Simulation summary

When BaSn2AsN (P2_1/c, #14) is calculated with DFT (r2SCAN), the calculated band gap is 0.5 eV. When manganese boride (Mn23B6) (Fm-3m, #225) is calculated with DFT (r2SCAN) (remark: the magnetic order is undecided), the total magnetic moment per atom is 0.2 μB/atom.